Computed values

* OH-terminated α-cristobalite SiO2(101) with 4.9 single Si-OH groups per nm², band of the O-H stretch of hydrogen-bonded OH bonded to Hf and Si (one mode per cell) at the reacting site before the step O-HfBr3* + NH3 → O-HfBr2(NH2)* + HBr (earlier: HfBr4 binds at O-H and loses Br as HBr), 1.6 nm² cell: rev-vdW-DF2 (remark: such values missed their lab check in r2SCAN+rVV10) harm. freq. 3368 cm-1